At the GGA-PBEsol level, InCdAgS3 (Cm, #8) (element: Cd) shows a mean nuclear magnetic shielding of cadmium-113 of 3030 ppm and a range of ¹¹³Cd NMR shieldings across sites of 0 ppm.